Simulation summary

r2SCAN + T-matrix run on diamond cubic Si [Fd-3m], substitutional ruthenium atom, neutral charge state (remark: not checked against measurements) finished: lowest resonant phonon-scattering frequency (sharp or broad, from the scattering phase shifts) = 2.9 THz